{"compound": "In2Ga4SeS5", "system": "substitutional Ge impurity at the Ga site (site 1 of 4) in a sheet, substituted fraction x = 1/12", "method": "DFT (PBE)", "a [angstrom]": 3.779, "lattice constant b [angstrom]": 19.62, "vertical height h between the lowest and highest atoms [angstrom]": 5.250, "mean dopant-site bond length (CN = 4) [angstrom]": 2.552, "change in the in-plane area per atom [%]": 1.127}